Computed values

At the DD-PBE0 on HSE06 geometries level, Ga on Al's site next to Zn on Al's site in wurtzite AlN (P63mc) (charge 0, spin 1/2, about Cs symmetry, nucleus: Al with 4 N at 1.87 to 1.90 Å, 1.9 Å from the atom with the most spin) shows a ²⁷Al nuclear quadrupole coupling constant (NQCC) of 4.65 MHz and a Voronoi atomic spin population ρ of -0.003 electrons.

At the HSE06 level, cobalt at an interstitial site in alpha-aluminum(III) oxide (No. 167) (charge +1, spin 1, about S6 symmetry, nucleus: Al with 6 O at 1.83 to 2.03 Å, 2.81 Å from the atom with the most spin, mean of 6 alike) shows a ²⁷Al nuclear quadrupole coupling constant (NQCC) of 1.99 MHz, a quadrupole asymmetry parameter of 0.75 and a Voronoi atomic spin population ρ of -0.002 electrons.